Simulation summary

LDA gives orthorhombic CdSnSeTe (Pmmm, no. 47) (at a pressure of 2 GPa) a density of states N(E) averaged over approximately E<sub>F</sub> ± 0.2 eV of 0.207 states/eV per atom.